hydroxylated (101) face of α-cristobalite SiO2 with 4.9 OH nm⁻² present as single silanols, band of the O-H stretch of OH bonded to Si (one mode per cell) at the reacting site before the step O-SiMe3* + AlMe2(OiPr) → O-AlMe(OiPr)* + SiMe4 (earlier: SiMe3(NMe2) binds at O-H and loses NMe2 as HNMe2), 1.6 nm² surface cell; rev-vdW-DF2 (remark: not checked against measurements); IR intensity per cell with the field normal to the surface: 27 km/mol